Computed values

beta-Si3N4, gold-on-silicon substitution, charge -2, spin 1/2, about C1 symmetry, nucleus: N with 2 Si at 1.66 to 1.67 Å and 1 Au at 2.09 Å, 2.09 Å from the atom with the most spin by DFT-HSE06 → ¹⁴N isotropic hyperfine coupling constant 52.7 MHz, nitrogen-14 anisotropic hyperfine parameter (A∥ − a)/2 13.0 MHz, e²Qq/h (¹⁴N) -3.00 MHz, EFG asymmetry parameter η 0.71, site spin magnetisation (Voronoi-cell integration) 0.257 electrons, N_s↑ − N_s↓ in the atom's PAW sphere 0.021 electrons
HF2⁻ attack on the germanium model cluster GeH(GeH3)2-H in water with cleavage of the Ge–H bond, reactants plus 3 explicit H2O, etchant conc. 1 M, direct non-adduct route by ωB97M-V/SMD//B3LYP-D4 (remark: this method missed its lab check) → electronic energy of the pre-reaction complex with respect to the separated reactants -25.2 kJ mol⁻¹, electronic energy of the transition state relative to the separated reactants (Ge-F forms, Ge-H breaks and H transfer) 80.9 kJ/mol, electronic energy change from the isolated reactants to the product complex -16.7 kJ mol⁻¹